DFT-PBEsol gives Mg2GaBiO6 [R3] (biaxial ε∥ = -1.5%, (10-10) plane) a calculated smallest direct gap of 1.545 eV.
DFT-PBEsol gives La2PtGe3 [Pmm2] a density of states within about 0.4 eV of the Fermi level of 0.473 states/eV per atom.